ZnCdSn3O8 (Cm), +0.5% uniaxial strain along [010] / PBEsol (remark: doubtful) / static dielectric constant ε_0 11.8
Ga2Si2S3O3 (P1), on the lattice of Al2Si2S3O3 / PBEsol / static dielectric constant ε_0 12.8
CsAuCdSe2 (Cmme), -0.75% biaxial strain in the (001) plane / PBEsol / static dielectric constant ε_0 11.2
Mg2AgAlSe4 (I-42m), +2.4% biaxial strain in the (001) plane, other dimensions held / r2SCAN / static dielectric constant ε_0 7.9
Ca2In2O5 (I-42m) / PBEsol / static dielectric constant ε_0 11.7
NaLi2BiBr6 (R-3) / PBEsol / static dielectric constant ε_0 10.3
ordered Hf0.5Zr0.5SnO4 (#5) / PBEsol / static dielectric constant ε_0 23.1
Sr2AlNbO6 (strontium aluminum niobate) (#87), [110] axis strained uniaxially by +1.2% / r2SCAN (remark: doubtful) / static dielectric constant ε_0 26.9; vs measured: unstrained Sr2AlNbO6 (Fm-3m): static permittivity = 31 (ceramic, microwave frequency)
MgCd5Te6 (#21) / PBEsol (remark: doubtful) / static dielectric constant ε_0 11.0
Ba4SeS2Te (Pmmm) / PBEsol / static dielectric constant ε_0 18.4
BiSO3F (#11) / r2SCAN / static dielectric constant ε_0 17.1
MgLaCuP2 (P3m1), -2.4% biaxial strain in the (11-20) plane / PBEsol (remark: doubtful) / static dielectric constant ε_0 20.9
SnSi4O9 (#5) / PBEsol / static dielectric constant ε_0 15.3
NaCu3TiS4 (#215) / PBEsol / static dielectric constant ε_0 7.2
SrLaLiSSe2 (Cmcm) / PBEsol / static dielectric constant ε_0 15.1
BaCu2SiS4 (#121) / PBEsol (remark: doubtful) / static dielectric constant ε_0 10.9